With r²SCAN, we obtain for a neutral missing C atom (Va_{C}) (site 1 of 2) in Zr4VC2N3 in Imm2, No. 44 (30-atom cell, from the pure elements) a formation energy of 1.10 eV. Calculations on Ta4Nb2Si2C7P in Pm, No. 6 (close pair) with r²SCAN yield an electronic DOS in a window of about ±0.4 eV centered on the Fermi energy of 0.279 states/eV per atom. Calculations on CaLa2Te3 in P-3m1, No. 164 with WC yield an electronic DOS in a window of about ±0.4 eV centered on the Fermi energy of 0.475 states/eV per atom. With r²SCAN, we obtain for MnRhCoGa in F-43m, No. 216 a c12 of 133.5 GPa, a c44 of 123.2 GPa, a largest single-site spin moment (m_max) of 3.502 μ_B, a Hill-averaged Poisson ratio of 0.277, a longitudinal wave speed c_L in a polycrystal of 5.566 km s⁻¹ and a polycrystalline transverse sound velocity of 3.091 km s⁻¹. Calculations on Ag9Cu in P4/m with EAM (force field) yield a c44 of 46.31 GPa, a Hill-averaged Poisson ratio of 0.373, a longitudinal wave speed c_L in a polycrystal of 3.756 km s⁻¹, a polycrystalline transverse sound velocity of 1.690 km s⁻¹ and a θ_D from elastic constants of 222.5 K. Calculations on Y9Al3SO2 in P-3m1, No. 164 with r²SCAN yield a D_calc of 4.584 g/cm^3, a mean nearest-neighbour distance of 2.590 Å, an a-axis lattice constant of 6.859 Å, a lattice parameter c of 8.403 Å, an average nearest-neighbor distance around O (CN = 6) of 2.365 Å and an average nearest-neighbor distance around S (CN = 6) of 2.548 Å. Calculations on a (010) film of Sc6SiSe5 (about 12 Å thick ({110} on the underlying cubic axes), with Fe for the outermost Sc) with PBEsol yield a calculated energy gap of 0.00 eV. With PBEsol, we obtain for Pb3Sn3S4Se2 in Cm, No. 8 an a-axis lattice constant of 7.212 Å, a unit cell dimension b of 4.164 Å, a lattice parameter c of 20.40 Å, a D_calc of 6.852 g/cm^3, a mean nearest-neighbour distance of 2.918 Å and an average nearest-neighbor distance around Se (CN = 6) of 2.984 Å. Calculations on a Cr-on-Ti substitution (Cr_{Ti}) (15-fold site) in D88 pentatitanium trisilicide (1 in 20) with HSE06 yield an electronic DOS in a window of about ±0.4 eV centered on the Fermi energy of 0.399 states/eV per atom, a degree of spin polarisation around E_F of 4.66 % and a largest single-site spin moment (m_max) of 3.317 μ_B. With HISS, we obtain for a (110) film of BaCaZn (about 11 Å thick, with La for the outermost Ba) a WF of 3.12 eV. Calculations on a two-dimensional crystal of Hf3ZrTiSe10 in Cm, No. 8 (2 layers) with r²SCAN yield an EA of 5.32 eV. Calculations on La2Pd3AgP4 in P-4m2, No. 115 with HISS yield an electronic DOS in a window of about ±0.4 eV centered on the Fermi energy of 0.244 states/eV per atom. With HISS, we obtain for the (11-20) face of hexagonal vanadium disilicide (5.3 Å film) (remark: doubtful: it includes the strain energy of another functional's geometry) a surface energy γ of 2.44 J/m². Calculations on Ca3Pt6B2Si in C2/m, No. 12 with HSE06 yield an electronic DOS in a window of about ±0.4 eV centered on the Fermi energy of 0.273 states/eV per atom. With r²SCAN, we obtain for La2RhSe in R-3m an E_form of -1.48 eV/atom. With HSE06, we obtain for the (11-20) face of KLiTlSb in R3m, No. 160 (4.7 Å film) an EA of 2.62 eV.